First-principles data

SnSiS2Se2, sheet by PBEsol+SOC (remark: doubtful) → electron affinity χ 5.55 eV
ordered MoS1.5Te0.25Se0.25, atomically thin sheet, -1.5% in-plane biaxial strain by GGA-PBEsol (remark: doubtful) → electron affinity χ 4.40 eV
Bi2Sb4Se3Te6, atomically thin sheet, +4% in-plane biaxial strain by GGA-PBE → electron affinity χ 5.01 eV
BiSbTe3, atomically thin sheet, +3% in-plane biaxial strain by GGA-PBEsol → electron affinity χ 4.84 eV